Simulation summary

WC predicts that Mn2IrRh2PtAl2 in P-4m2 has a total magnetic moment per atom of 1.10 μ_B/atom.

HISS predicts that the (100) surface of Rh2Pd13 in P-1 (9.0 Å film) has a total magnetic moment per atom of 0.59 μ_B/atom.